## Sb8Te3 in C2/m, #12
OFR2 results
DOS near EF (about ±0.4 eV): 0.187 states/eV per atom

## W7Ta in P-4m2, #115, tantalum-site zirconium, sublattice concentration 1/4
r²SCAN+SOC results
DOS near EF (about ±0.4 eV): 0.497 states/eV per atom

## Zr10In3Bi3 in P-62m, neutral Zr vacancy (8-fold site), 32-atom cell
HSE06 hybrid DFT results
DOS near EF (about ±0.4 eV): 0.495 states/eV per atom

## Ni4Ca3Si4N3 in I4/mmm, #139, silicon-site aluminum (site 1 of 2), 12.5% Al-doped
r²SCAN+rVV10 results
DOS near EF (about ±0.4 eV): 0.243 states/eV per atom

## VSiC2 in P3m1, #156, silicon-site gallium (site 2 of 3), sublattice concentration 1/12
DFT (PBEsol) results
DOS near EF (about ±0.4 eV): 0.385 states/eV per atom

## 4Hb-tantalum(IV) sulfide, sulfur-site antimony (site 1 of 2), sublattice concentration 1/24
r²SCAN+D3(BJ)-ATM+SOC results
DOS near EF (about ±0.4 eV): 0.495 states/eV per atom

## Fe4Sr4O11 in Cmmm, #65, oxygen-site sulfur (site 1 of 3), sublattice concentration 1/22
SCAN+rVV10 results
remark: not the ground state
DOS near EF (about ±0.4 eV): 0.147 states/eV per atom
spin polarisation near the Fermi level: -48.71 %
total spin magnetic moment of the cell: 33.55 μ_B
largest local spin magnetic moment μ_spin: 3.971 μ_B

## Ru2MgGe2 in I4/mmm, #139, ruthenium-site osmium, sublattice concentration 1/10
r²SCAN+rVV10 results
DOS near EF (about ±0.4 eV): 0.344 states/eV per atom

## Nb3B4 in C2/m, Se substituting for B (9-fold site), 1 in 20
r2SCAN meta-GGA results
DOS near EF (about ±0.4 eV): 0.327 states/eV per atom

## L10 FeNi in P4/mmm, #123, nickel-site tin, 12.5% Sn-doped
r2SCAN meta-GGA results
DOS near EF (about ±0.4 eV): 0.587 states/eV per atom
spin polarisation near the Fermi level: -48.22 %
total spin magnetic moment of the cell: 27.08 μ_B
largest local spin magnetic moment μ_spin: 2.892 μ_B

## Heusler FeCo2Ge in Fm-3m, Pt substituting for Ge, 25% Pt
HSE06 hybrid DFT results
DOS near EF (about ±0.4 eV): 0.237 states/eV per atom
spin polarisation near the Fermi level: -10.43 %
total spin magnetic moment of the cell: 27.37 μ_B
largest local spin magnetic moment μ_spin: 3.412 μ_B

## Cu3MnSr2Ge4 in C222, #21
r2SCAN meta-GGA results
DOS near EF (about ±0.4 eV): 0.389 states/eV per atom
spin polarisation near the Fermi level: 13.78 %
largest local spin magnetic moment μ_spin: 3.791 μ_B